Calculated properties

Calculations on C on Al's site in α-Al2O3 (R-3c) (net spin 0 μB at charge +1 and 1 μB at charge 0) with HISS (remark: this method missed its lab check) yield a transition level ε(+/0) measured from the VBM of 5.34 eV and a transition level ε(+/0) measured down from the CBM of 4.10 eV. With r2SCAN molecular dynamics, we obtain for a struck O lattice atom in MgO (magnesia) (No. 225) (T = 0 K, 184 atoms, CN = 6 (Mg), initial velocity along [0.63 1 -0.58], 40° off the PKA→bonded neighbor vector, impact parameter b = 0.9 Å to Mg 3.5 Å ahead) a highest kinetic energy reached by any atom except the primary knock-on atom after a recoil of 88.7 eV of 33.2 eV. With r²SCAN, we obtain for a freestanding 0.65-nm-diameter nanowire oriented along the [111] direction of TaN (tantalum mononitride) (No. 225) (24-atom Ta12N12 repeat unit) (remark: partly reconstructed from the ideal cut; magnetic here, unlike the bulk, perhaps spuriously; functionals differ widely on its moments; another spin state competes) a largest local magnetic moment on any atom of 0.19 μB, a minimum atomic magnetic moment m_min (negative when opposite to the largest moment) of -0.17 μB and a sum of local magnetic moments per 24-atom cell of 0.02 μB. With rev-vdW-DF2, we obtain for an ordered monolayer of the carboxylic acid C12H24O3 (R-COOH → RCOO* + ½ H2, R = 11-hydroxyundecyl) on bare Pt(111) (3.75 molecules per nm², 1 per cell) (remark: this kind of calculation missed its lab check; such tilts were far too large) a tail tilt angle θ from the surface normal of 49 deg. Calculations on an O atom (bonded to 1 In, 1 Ga and 1 Zn at 1.81 to 2.13 Å) in amorphous In-Ga-Zn oxide (In:Ga:Zn = 2:3:1) (defect-free, quenched sample 7) with r2SCAN with semicore states (remark: such values missed their lab check; a learned potential made the glass) yield a nuclear quadrupole coupling constant C_Q of ¹⁷O of 5.43 MHz. Calculations on a vacuum-separated ZrO2 (001) slab containing 4 cation planes and constructed from the tetragonal structure (space group P42/nmc) (reference cell for hkl: 3.6 × 3.6 × 5.2 Å, adsorbate loading per face: 2 H2O per 26 Å²) with one-shot HSE06 on r2SCAN+rVV10 orbitals and geometries (remark: not checked against measurements; it may have no barrier to the lower form; only metastable) yield a ΔE vs. bulk m-phase (P21/c) and free H2O at 0 K of 168.4 meV per cation. With TASK on r2SCAN geometries, we obtain for heavily cadmium-doped BAs (F-43m, 2.3×10²¹ dopant atoms/cm³ on 6.25% of the boron sites) (periodically repeated neutral dopants, lattice constants fixed at the undoped r2SCAN values, no SOC) (remark: the same calculation in HSE06 missed its lab check) a conductivity effective mass of the undoped host with the same number of holes in the rigid-band model of 0.342 mₑ and an unscreened plasma energy Ep for an equal density of holes in the frozen band structure of the undoped crystal of 3.03 eV. With r2SCAN+rVV10, we obtain for a shorted capacitor of wurtzite Al0.67Sc0.33N (0001) between Mo(110) electrodes (8 cation planes thick, ordered alloy with zigzag chains of the rarer cation, bcc Mo strained to fit the film, abrupt single-domain model, with Hf in place of all the outermost cations at its top interface, polarized away from the top interface, at the interface that the polarization points away from) (remark: not checked against measurements) an interfacial N–Mo contact density (N in the film, Mo in the electrode) of 15.7 per nm², a d_min(N_film–Mo_electrode) of 2.10 Å, an interatomic distance averaged over N(film)···Mo(electrode) contacts of 2.22 Å, an interfacial Hf–Mo contact density (Hf in the film, Mo in the electrode) of 42.2 per nm², a d_min(Hf_film–Mo_electrode) of 2.76 Å and an interatomic distance averaged over Hf(film)···Mo(electrode) contacts of 3.33 Å. Calculations on the [0-11]-oriented step edge, as found on vicinal surfaces inclined toward (100), on the (211) face of W (wolfram) (No. 229) (vicinal (311), 7.3 Å terraces, step height 1 ML, no reconstruction, W site with CN = 13 for r_cut = 3.28 Å) with PBEsol yield an outward relaxation perpendicular to the vicinal surface relative to the bulk-terminated position of 0.03 Å, a mean bond-length relaxation (d − d_bulk)/d_bulk of -0.6 % and a centre of gravity of the occupied d states referenced to the Fermi energy of -3.03 eV. With r²SCAN, we obtain for the recoil ejection of O from the surface of clean Ru(10-10) surface after addition of 17.4 O/nm² (PKA: outermost O with 2 O–Ru bonds to the surface, direction: outward normal, cell: 0.92 nm², temperature: 0 K) a ⟨d(O-Ru)⟩ to the surface before the kick of 1.85 Å, a q_Bader of the kicked O (before the kick) of -0.75 e and a mean Bader charge on the bonded Ru neighbors before the kick of 1.27 e. With ωB97M-V//ωB97X-D3(BJ), we obtain for an intermediate complex in the gas-phase protolytic reaction between RhF6 and CH3SH forming Rh(CH3S)F5 and HF (quartet state, no reacting bonds besides the old Rh-F and the new H-F) (remark: not checked against measurements) a 298 K enthalpy referenced to the isolated reactants of -290.6 kJ mol⁻¹. With ωB97M-V with measured sublimation enthalpies and rev-vdW-DF2's formation energy of the solid, we obtain for the reaction RuCl2(CO)3(g) + Al(CH3)3(g) → RuAl(s) + 1/2 C2H6(g) + 2 CH3Cl(g) + 3 CO(g) (remark: this method missed its lab check) an enthalpy change of the reaction at 298 K of -0.20 eV. With transition-state theory with Eckart tunneling on PW6B95-D3(BJ)//ωB97X-D3(BJ), we obtain for Ir(Me-amd)(CO)2 + SiH4 → IrH(Me-amd)(SiH3)(CO)2 (oxidative addition, gas phase) (Me-amd: N,N'-dimethylacetamidinate) (remark: the same calculation in ωB97M-V missed its lab check on rates; may be far slower at low pressure) a log10 k_HPL at 100 °C (k in cm³/molecule/s) of -20.8. With PBEsol, we obtain for the band of the bend of OH bonded to two Hf (the 2nd highest in wavenumber of 5 such; one mode per cell) at the reacting site after the step O-H* + TiCl4 → O-TiCl3* + HCl on hydroxylated monoclinic HfO2(-111), with 2.3 terminal OH and 2.3 bridging OH per nm² (1.3 nm² cell) (remark: such values missed their lab check in r2SCAN+rVV10; the product may have lower forms) a ν̃_harm of 1103 cm⁻¹. With HSE06, we obtain for vanadium (V, which isn't a vacancy) on Hf's site in HfSiO4 (I41/amd) (charge 0, spin 1/2, about D2d symmetry, nucleus: O with 1 Si at 1.63 Å, 1 V at 2.05 Å and 1 Hf at 2.27 Å, 2.05 Å from the atom with the most spin, mean of 4 alike) a ¹⁷O principal hyperfine coupling constant (smallest in magnitude) of 1.41 MHz, a ¹⁷O principal hyperfine coupling constant (middle by magnitude) of 10.4 MHz, a principal component of A(¹⁷O) with the largest absolute value of 13.4 MHz and a core contribution to the ¹⁷O Fermi contact term of 0.62 MHz. Calculations on interstitial Fe diffusion in anatase (titania) (path: the lowest for long-range travel, charge +3) with r²SCAN (remark: the supercell may bias an open shell's anisotropy; not checked against measurements) yield a ΔP_min, lowest principal value of the transition-state elastic dipole tensor less the orientational average of the ground-state one (P > 0 for expansion) of -7.6 eV, a ΔP2 (ΔP1 ≤ ΔP2 ≤ ΔP3), principal values of the saddle-point elastic dipole minus the orientation-averaged ground-state dipole, positive = expansive of 1.9 eV and a maximum eigenvalue of the elastic dipole difference P_saddle − ⟨Pgs⟩, with ⟨ ⟩ the average over orientations (positive = expansive) of 4.4 eV. With ωB97X-D3(BJ), we obtain for the reactant complex of the gas-phase reaction Ru(C2H5)Cp(CO)2 + Si(CH3)(OSiH3)3 → Ru(C2H5)(CH3)(CO)2 + Si(OSiH3)3(cyclo[CHCHCHCHCH]) (singlet; second reactant: a molecular model of a methyl; surface modeled: a low-k organosilicate) a r(Ru–C) of the scissile bond of 2.25 Å, a Mayer bond order (MBO) of the Ru–C bond cleaved during the reaction of 1.85, a r(Si–C) of the scissile bond of 1.84 Å, a Mayer bond order (MBO) of the Si–C bond cleaved during the reaction of 1.23, a Ru–C separation for the bond created by the reaction of 4.83 Å and a MBO of the Ru–C bond that forms in the reaction of 0.00. With r2SCAN on HSE06 geometries, we obtain for Hf on Ga's site next to a vacancy of Ga in beta-Ga2O3 (C2/m) (charge 0, spin 1, on the Ga site with 4 O at a mean 1.84 Å and the Ga site with 4 O at a mean 1.84 Å, about C2h symmetry, nucleus: Ga with 4 O at 1.82 to 1.86 Å, 4.28 Å from the atom with the most spin, mean of 2 alike) an e²qQ/h for ⁶⁹Ga of 15.0 MHz and a Voronoi spin population of the atom of 0.000 electrons. Calculations on Si on Hf's site next to interstitial H in HfZrO4 (Pc) (polar orthorhombic phase, Hf and Zr in alternate (001) planes, charge 0, spin 1/2, about C1 symmetry, nucleus: Zr with 7 O at 2.09 to 2.31 Å, 3.3 Å from the atom with the most spin) with r2SCAN on HSE06 geometries (remark: this charge is never the stable one) yield an e²qQ/h (⁹¹Zr) of 18.6 MHz and a Voronoi spin population of the atom of 0.005 electrons. With PBE0-D3(BJ)/SMD//B3LYP-D4, we obtain for the aqueous oxidation of the Ge-H bond of Ge(GeH3)3-H (a cluster model of germanium) by ClO⁻ (3 further explicit waters, etchant at 1 mol/L, one-step oxidation) (remark: this method missed its lab check; B3LYP-D4 and ωB97M-V disagree, so the saddle may be misplaced; only the oxidant's O transfer was searched, and its Cl transfer may be much faster; ωB97M-V's barriers for Ge and SiGe are far above those from measured etch rates) a Gibbs free energy barrier at 25 °C (largest rise from the reactants or any preceding minimum) of 84.4 kJ mol⁻¹ and a log10 of the reaction rate per bond in 1/s from the Eyring equation at 25 °C with 1 M etchant of -2.0. With r2SCAN with semicore states, we obtain for an O atom (bonded to 3 Ga at 1.87 to 1.95 Å) in amorphous gallium-zinc oxide (5:1 Ga:Zn) (no defects, quench #5) (remark: such values missed their lab check; a learned potential made the glass) a nuclear quadrupole coupling constant C_Q of ¹⁷O of 5.72 MHz. Calculations on AlP (F-43m) with Mg on 3.12% of the Al sites (7.6×10²⁰ cm⁻³) (periodic array of neutral dopants, at the undoped r2SCAN lattice, no spin-orbit coupling) with LAK on r2SCAN geometries (remark: not checked against measurements) yield an EF depth below EV (undoped host in the RBA, same hole density p) of 0.129 eV and a density of states at the Fermi energy for a rigid-band model of the pristine host with equal hole density of 8.6e+21 per eV per cm³. Calculations on gaseous Hthd (name: 2,2,6,6-tetramethyl-3,5-heptanedione (enol)) with binary-encounter-Bethe (BEB) theory on G0W0 levels//ωB97X-D3(BJ) (remark: not checked against measurements) yield a total ionization cross section at an incident electron energy of 10 eV of 0.198 Å², a total ionization cross section at an incident electron energy of 12 eV of 0.722 Å², a total ionization cross section at an incident electron energy of 15 eV of 3.46 Å², a total ionization cross section at an incident electron energy of 20 eV of 10.6 Å², a total ionization cross section at an incident electron energy of 30 eV of 21.3 Å² and a total ionization cross section at an incident electron energy of 50 eV of 30.5 Å². Calculations on Zn on Y's site in cubic Y2O3 (Ia-3) (charge -2, spin 1/2, on the Y site with 6 O at a mean 2.28 Å, about C1 symmetry, nucleus: O with 1 Zn at 2.01 Å and 3 Y at 2.23 to 2.29 Å, 2.01 Å from the atom with the most spin) with HSE06 (remark: this charge is never the stable one) yield a p-orbital spin population in the atom's PAW sphere of 0.047 electrons. With one-shot HSE06 on r2SCAN+rVV10 orbitals and geometries, we obtain for a substrate-free Hf0.5Zr0.5O2 film 6 cation layers thick, cut parallel to the (001) plane of the monoclinic P21/c crystal (planes alternating Hf and Zr, 2×1 in-plane supercell, unpassivated, 2 Ga substituting Hf plus 1 O vacancy per 53 Å² surface cell, dopants in the top cation layer at the lower-vacuum-level face of the undoped film) (remark: not checked against measurements; the k-mesh can miss a band edge) an IE on the side of the slab with the higher vacuum level before doping of 8.67 eV, an IE at the face with the lower vacuum level in the undoped film of 8.68 eV, an electron affinity on the side that had the higher vacuum level in the undoped film of 3.29 eV, an electron affinity at the face with the lower vacuum level before doping of 3.31 eV and a computed Eg (counting any surface states) of 5.4 eV. With LAK on r2SCAN geometries, we obtain for an O atom (bonded to 4 In; 3.69 Å from the defect) at interstitial H (charge -1; as a hydroxyl; nearest metals Zn at 2.6 Å, In at 2.7 Å, In at 3.0 Å, In at 3.1 Å and In at 3.1 Å) in amorphous indium gallium zinc oxide with an atomic ratio of In:Ga:Zn = 2:1:1 (remark: such values missed their lab check; a learned potential made the glass; metals trap two of the electrons, and in HSE06 such forms are almost never as stable as charge +1; includes a lasting rearrangement of the glass) a nuclear quadrupole coupling constant C_Q of ¹⁷O of -2.45 MHz. With RPBE, we obtain for C substituting for Si at the tetragonal WSi2(110)/Ta-terminated WC-type TaN(0001) coincidence interface (0.71 nm² of interface per solute atom, surface cell ratio 4:9, relative rotation 0.2°, residual TaN strain 3.1% / 2.3%) (remark: the same calculation in r2SCAN missed its lab check; an idealized interface, with no sites tried inside the TaN; the conductor would break within itself first) a solute-induced change in the work of separation per solute atom in the Rice-Wang model, solute on the WSi2 side after fracture (negative = embrittling) of 0.62 eV. Calculations on the Li-P pair (LiGa–PN) in alpha-gallium(III) nitride (charge -2, atom: Ga with 3 N at 1.96 Å and 1 P at 2.19 Å, 2.2 Å from the defect) with PBEsol ΔSCF on r2SCAN geometries (remark: such values missed their lab check, which had only other elements) yield a change in gallium 2p binding energy from its perfect-crystal value of -0.99 eV. With transition-state theory on rev-vdW-DF2//r2SCAN+rVV10, we obtain for the reaction AsH2C(CH3)3(g) + CH3* → AsHC(CH3)3* + CH4(g) (exchange with a surface group; the molecule's H atom bonds to the surface group's C atom, and the rest of the molecule stays on the surface) at a surface Ga atom on GaP(110), otherwise clean (with H bound to one P next to the site, in a cell of 1.25 nm²) (remark: not checked against measurements) a common logarithm of the rate coefficient in s⁻¹ for reaction from the adsorbed state at T = 400 °C of 1.0, a common logarithm of the rate coefficient in s⁻¹ for reaction from the adsorbed state at T = 550 °C of 3.1 and a common logarithm of the rate coefficient in s⁻¹ for reaction from the adsorbed state at T = 700 °C of 4.5. Calculations on an O atom (bonded to 1 In, 1 Ga and 1 Zn; 2.54 Å from the defect) at an O vacancy with one H 2.0 Å away (charge -1; as H on metal; the missing O was bonded to 3 In and 1 Ga; the metals nearest to the vacant site are Ga at 1.8 Å, In at 1.8 Å, In at 2.2 Å, In at 2.4 Å and Ga at 3.8 Å) in amorphous indium gallium zinc oxide with an atomic ratio of In:Ga:Zn = 3:2:1 with HSE06 on r2SCAN geometries (remark: such values missed their lab check; a learned potential made the glass; it may ionize in a larger cell; metals trap two of the electrons, and in HSE06 such forms are almost never as stable as charge +1) yield a nuclear quadrupole coupling constant C_Q of ¹⁷O of 5.50 MHz. With BEEF-vdW on rev-vdW-DF2 geometries, we obtain for an ordered monolayer of the alkyne C10H18 (Si-H* + R-C≡CH → Si-CH=CHR*, R = octyl) on hydrogen-terminated silicon (110) surface with a single hydrogen atom on every outermost silicon atom (2-molecule cell, 3.19 molecules/nm²) (remark: not checked against measurements) a grafting energy per molecule from the vapour onto the ungrafted surface (favourable when negative) of -2.35 eV. With binary-encounter-Bethe (BEB) theory on G0W0 levels//ωB97X-D3(BJ), we obtain for gaseous RuI4 (name: ruthenium tetraiodide) (remark: not checked against measurements) a peak electron-impact total ionization cross section (TICS) of 28.3 Å² and an electron energy at which the ionization cross section peaks of 56 eV.